First-principles data

hexagonal SiC3 (space group P63mc, no. 186) / r2SCAN / ρ_calc: 2.40 g/cm3 / decomposition energy (negative if stable): 704 meV/atom / atomization energy per atom: 6.32 eV per atom